We ran DFT-r2SCAN on W3NbMo2Pt2 in #24 (remark: doubtful: it includes the strain energy of another functional's geometry) and found that its energy of mixing from W3Mo3Pt2 and W3Nb3Pt2 in the P-4m2 structure is -0.648 meV/atom.